crystal  space group  case  theory  remark  result
CdZn2SeTe2  I-4m2  -  HSE06 hybrid DFT  -  mean atomic volume 28.9 Å^3/atom
CdGeN2  I-4m2  -  HSE06 hybrid DFT  without LO-TO splitting  maximum zone-center phonon frequency (no LO-TO splitting) 990 cm^-1
Ta2Nb3V  R-3m  -  HSE06 hybrid DFT  without LO-TO splitting  maximum zone-center phonon frequency (no LO-TO splitting) 353 cm^-1
O1-NiO2  P-3m1  -1.6% uniaxial strain along [1-100]  HSE06+D3  -  lowest Γ-point phonon frequency excluding acoustic modes (imaginary reported as negative) 575.1 cm^-1
CaAgO2  P4/mmm  -  DFT-LDA  -  mean atomic volume 12.6 Å^3/atom
CsRbSbF5  Amm2  (100)-plane biaxial strain: -1.6%  N12  -  calculated minimum direct energy gap 5.063 eV
CaB2Se4  Cccm  at the lattice parameters of CaB2S4  DFT (PBEsol)  doubtful  ⟨ε∞⟩ 7.783; directionally averaged long-wavelength refractive index 2.790
MgZnS2  Pmc21  -  AM05  -  ⟨ε∞⟩ 4.873; directionally averaged long-wavelength refractive index 2.208
Ti2CAs  R-3m  -  DFT-LDA  doubtful  c-axis unscreened plasma energy 1.748 eV; out-of-plane (c-axis) ρλ product 49.31 10⁻¹⁶ Ω m²
alpha-cristobalite AlPO4  -  -  OFR2  -  total energy with respect to the Cmcm structure -15.07 meV/atom
RuSn  P213  -  HSE06 hybrid DFT  -  mean atomic volume 16.9 Å^3/atom
InAl3P2Sb2  Cm  (001)-plane biaxial strain: -1%  DFT-LDA  -  mean atomic volume 24.9 Å^3/atom
ScTi2Fe3  P4/mmm  -  HSE06 hybrid DFT  -  mean atomic volume 13.3 Å^3/atom
KNa2BiO4  I-42m  -  PET-OMAD-S (machine-learned potential)  -  elastic constant C44 15.22 GPa; polycrystalline Poisson's ratio ν (Hill average) 0.329; polycrystalline longitudinal sound velocity 3.474 km s⁻¹; polycrystalline transverse sound velocity 1.755 km s⁻¹; elastic-constant Debye temperature TD 227.3 K
Ti4TaCo3  P4/mmm  -  HSE06 hybrid DFT  -  lowest Γ-point phonon frequency excluding acoustic modes (imaginary reported as negative) 72.45 cm^-1
thortveitite-type In2Si2O7  -  -  HSE06 hybrid DFT  -  In–neighbour distance averaged over the 6 closest atoms 2.174 Å